interstitial H near the interface of amorphous Al2O3 on bixbyite In2O3(001), 2.1 Å into the bixbyite In2O3 from interface 1, bonded to 1 O at charge +1, bonded to 1 In at charge -1; TASK (remark: one site in one model; shallow levels aren't counted; its depth differs with its charge); stable defect charge q over the entire band gap of bixbyite-type In$_2$O$_3$: 1 e